Calculated properties

| formula | symmetry | case | theory | remark | result |
|---|---|---|---|---|---|
| NaErS2 | R-3m | self-trapped electron | r²SCAN | no self-trapped carrier was found | energy gain upon self-trapping 0.00 eV |
| Ga2TeSe4 | I4/m | small electron polaron | r²SCAN+rVV10 | - | energy gain upon self-trapping 0.12 eV; depth of the level below the bottom of the conduction band 0.79 eV; distortion energy E_dist 0.67 eV |
| C9H6CrO3 | P21/m | small hole polaron | r²SCAN+rVV10 | - | energy gain upon self-trapping 0.30 eV; level energy relative to the VBM (E − E_VBM) 0.72 eV; distortion energy E_dist 0.42 eV |
| Dy2O3 | Ia-3 | small hole polaron | r²SCAN | - | energy gain upon self-trapping 0.48 eV; level energy relative to the VBM (E − E_VBM) 1.45 eV; distortion energy E_dist 0.97 eV; hopping activation energy Ea 0.04 eV |
| Bi2NdO4Br | P4/mmm | small hole polaron | r²SCAN | - | energy gain upon self-trapping 0.05 eV; level energy relative to the VBM (E − E_VBM) 1.00 eV; distortion energy E_dist 0.95 eV |
| Li(NH3)BH4 | Pnma | self-trapped hole | r²SCAN+rVV10 | - | energy gain upon self-trapping 1.60 eV; level energy relative to the VBM (E − E_VBM) 3.52 eV; distortion energy E_dist 1.92 eV |
| Y3LuO6 | C2 | small hole polaron | r²SCAN | - | energy gain upon self-trapping 0.49 eV; level energy relative to the VBM (E − E_VBM) 1.36 eV; distortion energy E_dist 0.87 eV |
| CdSbP | C2 | small electron polaron | r²SCAN+rVV10 | no self-trapped carrier was found | energy gain upon self-trapping 0.00 eV |
| C3H12NNaO8P2 | P-1 | small electron polaron | r²SCAN+rVV10 | no self-trapped carrier was found | energy gain upon self-trapping 0.00 eV |
| Li2Mg2P3O9N | P213 | self-trapped hole | r²SCAN | - | energy gain upon self-trapping 1.02 eV; level energy relative to the VBM (E − E_VBM) 2.50 eV; distortion energy E_dist 1.48 eV |
| Nb2Sr4O9 | P63/m | small hole polaron | r²SCAN | - | energy gain upon self-trapping 0.88 eV; level energy relative to the VBM (E − E_VBM) 2.45 eV; distortion energy E_dist 1.57 eV |
| HfCu2Te3 | C2/m | small electron polaron | r²SCAN | no self-trapped carrier was found | energy gain upon self-trapping 0.00 eV |
| BaMgC2O6 | R-3 | small electron polaron | r²SCAN | - | energy gain upon self-trapping 1.62 eV; depth of the level below the bottom of the conduction band 4.30 eV; distortion energy E_dist 2.68 eV; hopping activation energy Ea 1.05 eV |
| Zn3HgSe4 | Pmn21 | small electron polaron | r²SCAN+rVV10 | no self-trapped carrier was found | energy gain upon self-trapping 0.00 eV |
| C6H11N3 | C2/c | small hole polaron | r²SCAN+rVV10 | - | energy gain upon self-trapping 0.62 eV; level energy relative to the VBM (E − E_VBM) 1.65 eV; distortion energy E_dist 1.03 eV |
| zincblende MgTe | - | small hole polaron | r²SCAN+rVV10 | no self-trapped carrier was found | energy gain upon self-trapping 0.00 eV |